Simulation summary

When MgZn2CdTe4 in Pm is calculated with HSE (remark: doubtful: it includes the strain energy of another functional's geometry), the ΔE_mix vs. Amm2 MgZn3Te4 and Amm2 MgCd3Te4 is 8.805 meV atom⁻¹. When orthorhombic ordered Mg0.25Zn0.25Cd0.5Te in Amm2 is calculated with HSE (remark: doubtful: it includes the strain energy of another functional's geometry), the ΔE_mix vs. Amm2 MgZn3Te4 and Amm2 MgCd3Te4 is 4.818 meV atom⁻¹.